Formula	Case	Theory	Remark	Final-state energy with products adsorbed, relative to reactants at infinite separation [eV]
amorphous Al2O3 with 7.2 OH/nm²	reaction [C2H5O]* + Mo(NtBu)2(NMe2)2 → NMe2* + [C2H5O]Mo(NtBu)2(NMe2) (Mo(NtBu)2(NMe2)2 = bis(tert-butylimido)bis(dimethylamido)molybdenum) at a full inhibitor layer of ethanol (bound by EtOH + OH* → C2H5O* + H2O; 5.4 per nm²), less one molecule per cell,, 1.11 nm² cell	optB88-vdW//r2SCAN+rVV10	not checked against measurements; in the adsorbed product the ligand only bridges to the surface; one patch of a glass that a learned potential made; the slab has a lower form	0.01